Calculated properties

1. Ge4P5N3 (R3): PBEsol+D3(BJ) (remark: doubtful: it includes the strain energy of another functional's geometry) energy of mixing ΔE_mix (reference states: GeN2 and GeP2, both in space group Pa-3) 161.1 meV atom⁻¹
2. Ge4P7N (R3, No. 146): r²SCAN (remark: doubtful: the cell and its end members may not have kept one structure) energy of mixing ΔE_mix (reference states: GeN2 and GeP2, both in space group Pa-3) 83.87 meV atom⁻¹